Simulation summary

With rev-vdW-DF2, we obtain for an ordered monolayer of the thiol C10H5F17S (R-SH → RS* + H*, R = 1H,1H,2H,2H-perfluorodecyl, H* on a surface anion) on clean alpha-Al2O3 (1-102) (1-molecule cell, 2.05 molecules/nm²) a number of gauche torsions along the tails, Ng of 1 per cell, a mean number of adsorbate–substrate bonds of 2 per molecule, a length of the bond between the molecule's fluorine atom and the surface aluminum atom of 2.13 Å and a length of the bond between the molecule's sulfur atom and the surface aluminum atom of 2.34 Å.
With rev-vdW-DF2, we obtain for an ordered monolayer of the thiol C6H5F9S (R-SH → RS* + ½ H2, R = 1H,1H,2H,2H-perfluorohexyl) on bare Al(111) substrate (1-molecule cell, 3.63 molecules/nm²) a number of gauche torsions along the tails, Ng of 0 per cell, a mean number of adsorbate–substrate bonds of 2 per molecule and a mean bonding distance between sulfur in the molecule and aluminum in the surface of 2.44 Å.
With rev-vdW-DF2, we obtain for an ordered monolayer of the alcohol C4H10O (R-OH → RO* + H*, R = butyl, H* on a surface anion) on pristine RuO2(110) (1-molecule cell, 2.55 molecules/nm²) (remark: r2SCAN+rVV10's magnetism here may be an artefact; without spin, though the layer may be magnetic) a number of gauche torsions along the tails, Ng of 1 per cell, a mean number of adsorbate–substrate bonds of 1 per molecule and a length of the bond between the molecule's oxygen atom and the surface ruthenium atom of 1.98 Å.
With rev-vdW-DF2, we obtain for an ordered monolayer of the thiol C11H24OS (R-SH → RS* + ½ H2, R = 11-hydroxyundecyl) on bare Au(111) (3.92 molecules per nm², 2 per cell) (remark: without the metal adatoms that real thiolates bind; without the herringbone reconstruction) a number of gauche torsions along the tails, Ng of 0 per cell, a mean number of adsorbate–substrate bonds of 2 per molecule and a mean bonding distance between sulfur in the molecule and gold in the surface of 2.48 Å.
With rev-vdW-DF2, we obtain for an ordered monolayer of the carboxylic acid C12H22O2 (R-COOH → RCOO* + H*, R = undec-10-enyl, H* on a surface anion) on clean (101) facet of anatase-phase TiO2 (1-molecule cell, 2.58 molecules/nm²) a number of gauche torsions along the tails, Ng of 0 per cell, a mean number of adsorbate–substrate bonds of 2 per molecule and a mean bonding distance between oxygen in the molecule and titanium in the surface of 2.07 Å.
With rev-vdW-DF2, we obtain for an ordered monolayer of the phosphonic acid C18H39O3P (R-PO(OH)2 → RPO3H* + ½ H2, R = octadecyl) on bare Cu(110) substrate (2-molecule cell, 3.19 molecules/nm²) a number of gauche torsions along the tails, Ng of 0 per cell, a mean number of adsorbate–substrate bonds of 3 per molecule and a mean bonding distance between oxygen in the molecule and copper in the surface of 2.08 Å.
With rev-vdW-DF2, we obtain for an ordered monolayer of the carboxylic acid C13H26O2 (R-COOH → RCOO* + ½ H2, R = dodecyl) on bare Re(0001) (4.36 molecules per nm², 2 per cell) a number of gauche torsions along the tails, Ng of 0 per cell, a mean number of adsorbate–substrate bonds of 2 per molecule and a mean bonding distance between oxygen in the molecule and rhenium in the surface of 2.14 Å.
With rev-vdW-DF2, we obtain for an ordered monolayer of the carboxylic acid C5H10O2 (R-COOH → RCOO* + ½ H2, R = butyl) on bare Rh(111) (4.02 molecules per nm², 1 per cell) a number of gauche torsions along the tails, Ng of 0 per cell, a mean number of adsorbate–substrate bonds of 2 per molecule and a mean bonding distance between oxygen in the molecule and rhodium in the surface of 2.09 Å.
Calculations on an ordered monolayer of the amine C4H11N (R-NH2 → RNH2*, R = butyl) on bare tetragonal SrTiO3(001), SrO-ended (1-molecule cell, 3.3 molecules/nm²) with rev-vdW-DF2 yield a number of gauche torsions along the tails, Ng of 0 per cell, a mean number of adsorbate–substrate bonds of 1 per molecule and a length of the bond between the molecule's nitrogen atom and the surface strontium atom of 2.74 Å.
With rev-vdW-DF2, we obtain for an ordered monolayer of the alkene C12H7F17 (Si-H* + R-CH=CH2 → Si-CH2CH2R*, R = 1H,1H,2H,2H-perfluorodecyl) on H–Si(110) (one H on each surface Si) (2-molecule cell, 3.19 molecules/nm²) a number of gauche torsions along the tails, Ng of 0 per cell, a mean number of adsorbate–substrate bonds of 1 per molecule and a mean bonding distance between carbon in the molecule and silicon in the surface of 1.92 Å.
With rev-vdW-DF2, we obtain for an ordered monolayer of the sulfonic acid C4H10O3S (R-SO3H → RSO3* + H*, R = butyl, H* on a surface anion) on adsorbate-free monoclinic ZrO2(001) surface (1-molecule cell, 3.73 molecules/nm²) a number of gauche torsions along the tails, Ng of 0 per cell, a mean number of adsorbate–substrate bonds of 3 per molecule and a mean bonding distance between oxygen in the molecule and zirconium in the surface of 2.40 Å.
With rev-vdW-DF2, we obtain for an ordered monolayer of the carboxylic acid C13H23F3O2 (R-COOH → RCOO* + ½ H2, R = 12,12,12-trifluorododecyl) on bare Pt(111) substrate (1-molecule cell, 5 molecules/nm²) a number of gauche torsions along the tails, Ng of 0 per cell, a mean number of adsorbate–substrate bonds of 2 per molecule and a mean bonding distance between oxygen in the molecule and platinum in the surface of 2.12 Å.